Calculated properties

Formula & Symmetry & Case & Method & Remark & Result \\
\hline
ZrO2 (polar orthorhombic Pca2₁) doped with La on 6.25% of the cation sublattice and charge-balanced by vacancies on 1.56% of O sites & - & (111) film biaxially strained by 0%, one Zr30La2O63 SQS, P reversal in 32 f.u., lowest path found, path unconstrained & LDA & not checked against measurements & activation barrier for ferroelectric switching 23.7 meV per formula unit \\
GaN(0001), with OH on three in four of the top Ga atoms and H2O on the rest & - & reaction O-H* + ZnEt2 → O-ZnEt* + C2H6 (first ligand exchange), A = 1.05 nm² per surface cell & RPBE//r2SCAN+rVV10 & r2SCAN+rVV10 missed its lab check on barriers; a higher saddle may lie on the way; other bonds change too; the polar slab has an unscreened field; the saddle covers only a later part of the step; the saddle covers only part of the step & Eb,rev referenced to the adsorbed products 0.22 eV \\
gaseous GeMe3(StBu) & - & name: (tert-butanethiolato)trimethylgermane & G0W0@ωB97X-D3(BJ)//ωB97X-D3(BJ) & not checked against measurements & BE of occupied level 15 (levels counted from the highest, degeneracies grouped) 21.4 eV; BE of occupied level 16 (levels counted from the highest, degeneracies grouped) 21.9 eV; BE of occupied level 17 (levels counted from the highest, degeneracies grouped) 22.4 eV; BE of occupied level 18 (levels counted from the highest, degeneracies grouped) 23.0 eV; BE of occupied level 19 (levels counted from the highest, degeneracies grouped) 26.2 eV \\
Ag_1 on Au(111) & - & - & r2SCAN+rVV10 & this method missed its lab check on barriers & hopping barrier along the easiest diffusion direction 0.087 eV \\
4H-silicon carbide & P63mc & Mg–P defect pair (Mg_Si–P_C), 4H polytype, charge +2, spin 3/2, on the quasi-cubic site of C and the quasi-cubic site of Si, about C3v symmetry, nucleus: Mg with 4 C at 2.09 to 2.36 Å and 1 P at 2.39 Å, part of the defect, 2.09 Å from the atom with the most spin & r2SCAN on HSE06 geometries & the isotropic part lacks core polarization & ²⁵Mg Fermi contact term a_iso -4.98 MHz; axial component b of the ²⁵Mg hyperfine tensor (A∥ = A_iso + 2b) 1.15 MHz \\
w-aluminum nitride & - & Ge–vacancy defect pair (Ge_Al–V_Al), charge +1, spin 3/2, about Cs symmetry, nucleus: Ge with 4 N at 1.81 to 1.89 Å, part of the defect, 3.75 Å from the atom with the most spin & HSE & the isotropic part lacks core polarization & ⁷³Ge isotropic HF parameter a 1.26 MHz; ⁷³Ge axial hyperfine parameter b (defined by A∥ = a + 2b) -0.03 MHz \\
non-crystalline In-Zn oxide of metal composition In:Zn = 1:1 & - & O atom (bonded to 1 In and 3 Zn; 3.32 Å from the defect) at an O vacancy (charge +2; the missing O was bonded to 2 In and 2 Zn; nearest metals In at 2.1 Å, In at 2.2 Å, Zn at 2.4 Å, Zn at 2.7 Å and Zn at 3.3 Å) & r²SCAN & such values missed their lab check; a learned potential made the glass & C_Q(¹⁷O) 2.98 MHz; EFG tensor asymmetry 0.56 \\
an O vacancy with added S near the interface of amorphous HfO2 on amorphous In3GaZn2O8 & - & 0.5 Å into the amorphous In3GaZn2O8 from interface 1 & HISS & one site in one model; includes a wider rearrangement of the stack; the same calculation in HSE06 missed its lab check & trap energy ET − EV for the +6/0 transition, with respect to the a-In3GaZn2O8 valence band 2.07 eV \\
non-crystalline In-Zn oxide of metal composition In:Zn = 1:2 & - & O atom (bonded to 2 In and 2 Zn; 3.73 Å from the defect) at an O vacancy holding two H (charge +2; as one H on metal and a hydroxyl; the missing O was bonded to 2 In and 2 Zn; nearest metals In at 2.1 Å, Zn at 2.1 Å, Zn at 2.4 Å, In at 2.8 Å and Zn at 3.0 Å) & LAK on r2SCAN geometries & such values missed their lab check; a learned potential made the glass & C_Q(¹⁷O) 2.42 MHz \\
IGZO (InGaZnO4) & P2/m & O–O defect pair (O_i–O_i), ordered cation arrangement, net magnetization 0 μB (q = +2), 1 μB (q = +1), local-minimum rather than ground-state structure for q = +2 & HSE & one charge is never the lowest (negative U); the pair isn't bound at some charges & ΔQ (+2/+1) 7.32 amu^½ Å; maximum ionic displacement between the +2 and +1 charge states 0.89 Å \\
free-standing (111) slab of monoclinic (P21/c) Hf0.5Zr0.5O2 with 6 cation layers & - & Hf/Zr planar ordering, bare, 2 Gd_Hf and 1 V_O per 49 Å² cell, dopants in the central layers & r2SCAN+rVV10 & not checked against measurements & doping reaction energy (reactant: bixbyite Gd2O3, by-product: monoclinic HfO2) 0.680 eV per Gd; magnitude of the dopant-induced change in the vacuum potential step across the slab 0.25 eV \\
reaction H2O2* → 2 OH* on Rh(111) precovered with 2.5 Me-amd per nm² & - & 1.57 nm² cell, Me-amd: N,N'-dimethylacetamidinate & r2SCAN+rVV10//rev-vdW-DF2 & the same calculation in rev-vdW-DF2 missed its lab check on clean surfaces' barriers; any barrier to entering the layer is left out; the slab's lower magnetic state isn't used & ETS relative to the gas-phase reactant -0.91 eV \\
hydroxylated α-cristobalite SiO2(101) (single silanols, 4.9 OH/nm²) & - & band of the symmetric C-H stretch of CH3 bonded to Al (one mode per cell) at the reacting site after the step O-SiMe3* + AlMe2(OiPr) → O-AlMe(OiPr)* + SiMe4 (earlier: SiMe3(NMe2) binds at O-H and loses NMe2 as HNMe2), in-plane cell area of 1.6 nm² & GGA-PBEsol & such values missed their lab check in r2SCAN+rVV10; the product may have lower forms & vibrational frequency in the harmonic approximation 2943 cm-1 \\
amorphous In-Ga-Zn oxide (In:Ga:Zn = 3:2:1) & - & O atom (bonded to 1 In and 2 Ga; 2.18 Å from the defect) at an O vacancy holding one H (charge +1; as H on metal; the missing O was bonded to 1 In, 1 Ga and 2 Zn; nearest metals Ga at 1.9 Å, Zn at 2.3 Å, In at 2.5 Å, Zn at 2.6 Å and Ga at 3.2 Å) & LAK on r2SCAN geometries & such values missed their lab check; a learned potential made the glass; includes a lasting rearrangement of the glass & C_Q(¹⁷O) -5.49 MHz \\
α-aluminium oxide & R-3c & N–Si defect pair (N_O–Si_Al), charge +1, spin 1/2, about C1 symmetry, nucleus: Si with 5 O at 1.77 to 1.91 Å and 1 N at 1.80 Å, part of the defect, 1.8 Å from the atom with the most spin & r2SCAN on HSE06 geometries & - & spin density integrated over the atom's Voronoi cell -0.005 electrons \\
the second intermediate in the aqueous cleavage of the Si-Si bond of Si(SiH3)3-SiH3 (a cluster model of silicon) by OH⁻ with N(CH3)4⁺ & - & 3 further explicit waters, etchant at 1 mol/L, its parts already together, associative path; at this point: with the bond broken and a new group on the center & B3LYP-D4/C-PCM & - & length of the Si–Si bond to the leaving group 4.067 Å; Si–O bond distance (new bond) 1.675 Å; angle of the new bond relative to the bond to the leaving group 47 deg \\
hydroxylated monoclinic HfO2(-111), with 2.3 terminal OH and 2.3 bridging OH per nm² & - & band of the Hf-O stretch of OH bonded to Al and Hf (one mode per cell) at the reacting site after the step O-H* + AlEt3 → O-AlEt2* + C2H6, 1.3 nm² cell & GGA-PBEsol & such values missed their lab check in r2SCAN+rVV10; the product may have lower forms & vibrational frequency in the harmonic approximation 420 cm-1 \\
the reaction Ti(N(CH3)2)2(NH3)(Cp)* → Ti(HN(CH3)2)(N(CH3)2)(NH2)(Cp)* on N/Ti-terminated TiN(100) & - & - & optB88-vdW//rev-vdW-DF2 & the same calculation in rev-vdW-DF2 missed its lab check; only an estimate, as no saddle converged; further bonds break past the saddle & activation energy from the adsorbed reactant 1.22 eV \\
amorphous In-Ga-Zn oxide (In:Ga:Zn = 5:1:3) & - & Zn atom (bonded to 3 O and 1 H; to 4 O without the defect; 1.72 Å from the defect) at an O vacancy holding one H (charge -1; as H on metal; the missing O was bonded to 2 In and 2 Zn; nearest metals In at 1.7 Å, In at 2.0 Å, Zn at 2.3 Å, Zn at 2.9 Å and Ga at 3.6 Å) & r²SCAN & such values missed their lab check; a learned potential made the glass; it may ionize in a larger cell; metals trap two of the electrons, and in HSE06 such forms are almost never as stable as charge +1 & C_Q (e²qQ/h) of ⁶⁷Zn -35.8 MHz; EFG tensor asymmetry 0.24 \\
non-crystalline In-Ga oxide of metal composition In:Ga = 1:1 & - & In atom (bonded to 5 O; 3.71 Å from the defect) at an O vacancy holding one H (charge +1; as H on metal; the missing O was bonded to 3 Ga; nearest metals Ga at 1.7 Å, Ga at 2.0 Å, Ga at 2.3 Å, Ga at 3.3 Å and In at 3.5 Å) & r²SCAN & such values missed their lab check, which had only other elements; a learned potential made the glass & ¹¹⁵In NMR quadrupolar coupling parameter C_Q -224 MHz; EFG tensor asymmetry 0.85 \\
the gas-phase oxidative addition Ru(PhEt) + PH3 → RuH(PhEt)(PH2) & - & PhEt: ethylbenzene & PW6B95-D3(BJ)//ωB97X-D3(BJ) (ωB97X-V for some structures) & the same calculation in ωB97M-V missed its lab check on transition metals' reaction enthalpies & enthalpy of reaction at 298 K -214.9 kJ/mol \\
the reaction Ir(CH2CHCHCH2)(Cp)* → Ir(cyclo[CCHCHCHCH])(CH2CHCHCH2)* + H* on Ir(111) precovered with 1.9 (Cp) per nm² & - & 1.61 nm² cell & harmonic transition-state theory on RPBE//rev-vdW-DF2 & the layer has a lower arrangement that the search missed; may be too fast, as any rise to the separated fragments isn't counted; the reactant is unbound in this method, so this means little & decadic logarithm of the forward rate coefficient in s⁻¹ at 200 °C 6.4; decadic logarithm of the forward rate coefficient in s⁻¹ at 300 °C 7.6; decadic logarithm of the forward rate coefficient in s⁻¹ at 400 °C 8.4 \\
O impurity in a Σ13 [001](510) symmetric tilt boundary of BCC W & - & interstitial solute, 3.91×10¹⁴ atoms/cm² & PBEsol + Landauer transport & the same calculation in r2SCAN missed its lab check on pure metals' clean boundaries; may not be converged & change in specific resistance relative to the clean grain boundary 0.619 fΩ m²; specific resistance 1.37 fΩ m²; mean probability of electron backscattering at the interface 56.8 %; Landauer G/A 0.4137 ×10¹⁵ S/m² \\
non-crystalline In-Ga oxide of metal composition In:Ga = 2:1 & - & O atom (neighbours Ga at 1.81 Å (which has 4 O), Ga at 1.96 Å (5 O), In at 2.08 Å (6 O)), sample 1, generated by quenching, no defect introduced, smeared by 1 eV, energy axis anchored to the peak position measured for ZnO & r2SCAN with half a core hole & not checked against measurements; a learned potential made the glass & O K-edge XAS peak cross-section (1st of 2 peaks) 0.98 Mb; O K-edge absorption cross section at the 2nd of 2 peaks 1.08 Mb \\